DD-RSH-CAM, as a correction to r2SCAN run on Al₂S₃ (0001) surface in R-3c finished: ionisation energy of the most stable surface (DD-RSH-CAM) = 7.88 eV, electron affinity χ calculated with DD-RSH-CAM = 4.20 eV
DD-RSH-CAM, as a correction to r2SCAN run on Cs₁₂F₁₀SiTe₃ (110) surface in Im-3m finished: ionisation energy of the most stable surface (DD-RSH-CAM) = 3.30 eV, electron affinity χ calculated with DD-RSH-CAM = -1.21 eV
DD-RSH-CAM, as a correction to r2SCAN run on Li6O2Te in P-31m, (10-11) surface finished: ionisation energy of the most stable surface (DD-RSH-CAM) = 5.58 eV, electron affinity χ calculated with DD-RSH-CAM = 0.83 eV